C19H15N3O (P-1) was studied in r2SCAN + SOC, where its spin-splitting energy ΔE (VB) equals 0.00 meV, its k-linear spin-splitting coefficient of the valence band equals 0.00 eV Å, its spin-splitting energy ΔE (CB) equals 0.00 meV and its CB spin-splitting coefficient α equals 0.00 eV Å.
Fr2Sn(NH2)6 (P-3) was studied in r2SCAN + SOC, where its spin-splitting energy ΔE (VB) equals 0.00 meV, its k-linear spin-splitting coefficient of the valence band equals 0.00 eV Å, its spin-splitting energy ΔE (CB) equals 0.00 meV and its CB spin-splitting coefficient α equals 0.00 eV Å.